First-principles data

| Crystal | Space group | Case | Theory | Volume [Å3/atom] |
|---|---|---|---|---|
| OsRuAs4 | P2/m | +1.5% uniaxial strain along [001] | PET-MAD-S 1.6 (machine-learned potential) | 17.3 |
| trigonal ordered Si0.5Ge0.25Sn0.25 | P3m1 | - | GFN1-xTB (tight binding) | 25.1 |